First-principles data

Crystal, Method, Remark, Result
Pm-3m PbTiO3(100) on P4/nmm LaCuOSe(102), r2SCAN+rVV10, -, interfacial work of separation 1.44 J/m²; shortest interatomic distance across the interface 1.95 angstrom; interface dipole Δ 0.192 eV
K(110) coating on polar orthorhombic hafnia-type HfO2(210), r2SCAN+rVV10, this method failed a lab check: a work of adhesion's change between two substrates, interfacial work of separation 0.800 J/m²; work of adhesion (lesser of the work of separation and twice the metal surface energy) 0.265 J/m²; wetting angle 0 deg
R-3m Ge4As2Te7(0001) on R-3 ScCl3(0001), r2SCAN+rVV10, -, interfacial work of separation 0.185 J/m²; shortest interatomic distance across the interface 3.69 angstrom; interface dipole Δ 0.00923 eV
R-3c NdAlO3(0001) on R-3c Al2O3(01-12), r2SCAN+rVV10, -, interfacial work of separation 2.00 J/m²; shortest interatomic distance across the interface 1.85 angstrom; interface dipole Δ -1.57 eV